First-principles data

| Formula | Space group | Method | Result | experiment |
|---|---|---|---|---|
| rhombohedral Sc₂HfN (scandium hafnium nitride) | R3̄m | DFT (r2SCAN) | ρ 6.61 g/cm^3; energy relative to competing phases 87 meV/atom; cohesive energy per atom 5.83 eV/atom; density of states at the Fermi energy 0.67 per eV per atom | - |
| BaGeO3 | Pnma | DFT (r2SCAN) | ρ 5.19 g/cm^3; cohesive energy per atom 5.32 eV/atom | BaGeO3 (hexagonal): density = 4.73 g/cm³ |
| ZrCo7Ga16 | I4/mmm | DFT (r2SCAN) | ρ 7.08 g/cm^3; energy relative to competing phases 106 meV/atom; cohesive energy per atom 3.67 eV/atom; density of states at the Fermi energy 0.40 per eV per atom | - |
| cubic Lu₂Y₂Ge₃ (lutetium yttrium germanide) | I2₁3 | DFT (r2SCAN) | ρ 7.47 g/cm^3; energy relative to competing phases 12 meV/atom; cohesive energy per atom 5.03 eV/atom; density of states at the Fermi energy 0.07 per eV per atom | - |
| monoclinic LiY₂CuSe₄ (lithium yttrium copper selenide) | P2₁/c | DFT (r2SCAN) | ρ 4.86 g/cm^3; energy relative to competing phases 34 meV/atom; cohesive energy per atom 4.64 eV/atom | - |
| tetragonal intermetallic CsTi₅₀ | I4/m | DFT-PBEsol | ρ 4.85 g/cm^3; energy relative to competing phases 156 meV/atom; density of states at the Fermi energy 1.65 per eV per atom | - |
| rhombohedral Lu₈Zr₇N₆ (lutetium zirconium nitride) | R3̄m | DFT (r2SCAN) | ρ 9.17 g/cm^3; energy relative to competing phases 47 meV/atom; cohesive energy per atom 6.05 eV/atom; density of states at the Fermi energy 0.33 per eV per atom | - |
| monoclinic Al₃Be₂₂P₄₇Si₂₄ | P2 | LAK | ρ 2.42 g/cm^3; energy relative to competing phases 56 meV/atom | - |
| tetragonal La₂₃CmCu₂₄Bi₃₂ | I4̄ | r2SCAN+rVV10 | ρ 9.63 g/cm^3; cohesive energy per atom 4.30 eV/atom | - |
| rhombohedral Sb₃Se₂ | R3̄m | r2SCAN+rVV10 | ρ 6.27 g/cm^3; energy relative to competing phases 68 meV/atom; cohesive energy per atom 2.88 eV/atom; density of states at the Fermi energy 0.58 per eV per atom | - |
| BaSr2V2O8 | R-3m | DFT (r2SCAN) | ρ 4.77 g/cm^3; cohesive energy per atom 6.02 eV/atom | - |
| BeHf5N3 | P3m1 | DFT (r2SCAN) | ρ 12.59 g/cm^3; energy relative to competing phases 81 meV/atom; cohesive energy per atom 6.86 eV/atom; density of states at the Fermi energy 0.24 per eV per atom | - |